LC-ωPBE-D3(BJ)/SMD//B3LYP-D4 predicts that Si–O bond cleavage in Si(OH)3-OB(OH)2 (a borosilicate glass cluster model) by HF in aqueous solution (microsolvated by 3 extra waters, 1 mol/L etchant, associative route) (remark: this method missed its lab check) has a Gibbs energy barrier at 25 °C (largest rise from the reactants or any minimum reached first) of 65.7 kJ/mol and a log10 of the Eyring rate per bond in s⁻¹ (25 °C, 1 mol/L of etchant) of 1.3.
r2SCAN-D4/SMD//B3LYP-D4 gives HBr attack on an Al(OH)2(H2O)-SbH2 cluster representing AlSb with Al–Sb bond rupture in aqueous medium (3 additional explicit water molecules, 1 M preassociated etchant, direct pathway without an adduct, not the lowest pathway found) (remark: this method missed its lab check; the metal has fewer neighbors than in many solids, so may react far more easily than its film; the metal may hold too few waters; ωB97M-V's barriers on metals are below measured ones) a Gibbs energy barrier at 25 °C (largest rise from the reactants or any minimum reached first) of 48.7 kJ/mol.
ωB97M-V/C-PCM//B3LYP-D4 gives the aqueous oxidation of the Ge-Ge bond of Ge(GeH3)(SiH3)(OH)-GeH3 (a cluster model of SiGe) by HO2⁻ (single-step oxidation in 1 M etchant, 3 extra water molecules treated explicitly) (remark: this method missed its lab check; ωB97M-V's barriers for Ge and SiGe are far above those from measured etch rates) a Gibbs energy barrier at 25 °C (largest rise from the reactants or any minimum reached first) of 70.0 kJ/mol and a log10 of the Eyring rate per bond in s⁻¹ (25 °C, 1 mol/L of etchant) of 0.5.
ωB97M-V/C-PCM//B3LYP-D4 gives the oxidation of the Si–Sn bond in the SiGeSn cluster model SiF3-SnH3 by HO2⁻ in water (stepwise oxidation mechanism, 3 additional explicit waters, etchant concentration 1 mol/L) (remark: this method missed its lab check; B3LYP-D4 and ωB97M-V disagree, so the saddle may be misplaced) a Gibbs energy barrier at 25 °C (largest rise from the reactants or any minimum reached first, even off the path) of 49.6 kJ/mol and a log10 of the Eyring rate per bond in s⁻¹ (25 °C, 1 mol/L of etchant) of 4.1.
ωB97M-V/C-PCM//B3LYP-D4 gives the aqueous-phase Si–O bond-breaking reaction between H3PO4 and SiH3-OH (microsolvated by 3 extra waters, 1 mol/L etchant, associative route) (remark: this method missed its lab check) a Gibbs energy barrier at 25 °C (largest rise from the reactants or any minimum reached first) of 63.7 kJ/mol and a log10 of the Eyring rate per bond in s⁻¹ (25 °C, 1 mol/L of etchant) of 1.6.
DLPNO-CCSD(T)/CBS//B3LYP-D4 plus ωB97M-V/SMD solvation predicts that the scission of the Si-N bond of Si(NHSiH3)2(OH)-NHSiH3 (a Si3N4 model cluster) by OH⁻ in aqueous solution (microsolvated by 3 extra waters, 1 mol/L etchant, associative route) (remark: this method missed its lab check; ωB97M-V's Si-N barriers are far below those from measured etch rates) has a Gibbs energy barrier at 25 °C (largest rise from the reactants or any minimum reached first) of 63.4 kJ/mol and a log10 of the Eyring rate per bond in s⁻¹ (25 °C, 1 mol/L of etchant) of 1.7.
ωB97M-V/C-PCM//B3LYP-D4 predicts that aqueous Si–N hydrolysis of the Si(NH2)(OH)2-NH2 cluster model of SiN_x with water as the attacking species (3 additional explicit water molecules, pure water, associative mechanism) (remark: this method missed its lab check; ωB97M-V's Si-N barriers are far below those from measured etch rates) has a Gibbs energy barrier at 25 °C (largest rise from the reactants or any minimum reached first) of 62.4 kJ/mol and a log10 of the Eyring rate per bond in s⁻¹ (25 °C, in pure water) of 1.9.
ωB97M-V/SMD//B3LYP-D4 gives HF attack on a Zr(OH)2F-OZr(OH)3 cluster representing ZrO2 with Zr–O bond rupture in aqueous medium (1 M etchant, 3 more waters treated explicitly, bond from the metal to the incoming group forms first) (remark: this method missed its lab check; another path, with a much lower barrier, may be taken instead; the metal has fewer neighbors than in many solids, so may react far more easily than its film; the metal may hold too few waters; ωB97M-V's barriers on metals are below measured ones; forms with a further bridge, which can be much lower, were left out) a Gibbs energy barrier at 25 °C (largest rise from the reactants or any minimum reached first) of 35.7 kJ/mol and a log10 of the Eyring rate per bond in s⁻¹ (25 °C, 1 mol/L of etchant) of 6.5.
DLPNO-CCSD(T)/CBS//B3LYP-D4 plus ωB97M-V/SMD solvation gives the Si-Si bond-breaking attack of HF2⁻(aq) on the SiH2(OH)-Si(OH)3 cluster model of silicon (microsolvated by 3 extra waters, 1 mol/L etchant, associative route) (remark: this method missed its lab check; B3LYP-D4 and ωB97M-V disagree, so the saddle may be misplaced) a Gibbs energy barrier at 25 °C (largest rise from the reactants or any minimum reached first) of 89.7 kJ/mol and a log10 of the Eyring rate per bond in s⁻¹ (25 °C, 1 mol/L of etchant) of -2.9.
LC-ωPBE-D3(BJ)/SMD//B3LYP-D4 gives the aqueous cleavage of the Si-O bond of SiF3-OSi(OH)3 (a cluster model of SiO2) by OH⁻ (3 further explicit waters, etchant at 1 mol/L, associative path) (remark: this method missed its lab check) a Gibbs energy barrier at 25 °C (largest rise from the reactants or any minimum reached first) of 64.9 kJ/mol and a log10 of the Eyring rate per bond in s⁻¹ (25 °C, 1 mol/L of etchant) of 1.4.
r2SCAN-D4/SMD//B3LYP-D4 gives acid attack by aqueous H3O⁺ on the silicon nitride model cluster Si(NHSiH3)(NH2)2-NH2 with hydrolysis of its Si–N bond (3 additional explicit water molecules, 1 M etchant, associative pathway, not the lowest path found) (remark: this method missed its lab check; ωB97M-V's Si-N barriers are far below those from measured etch rates) a Gibbs energy barrier at 25 °C (largest rise from the reactants or any minimum reached first) of 34.7 kJ/mol.
ωB97M-V/C-PCM//B3LYP-D4 predicts that the breaking of the Si-Sn bond in a cluster model of SiGeSn, SiF3-SnH3, on reaction with HF2⁻ in the aqueous phase (3 additional explicit water molecules, 1 M etchant, associative pathway, not the lowest path found) (remark: this method missed its lab check; rough, as a constrained structure stands in for a saddle) has a Gibbs energy barrier at 25 °C (largest rise from the reactants or any minimum reached first) of 30.0 kJ/mol.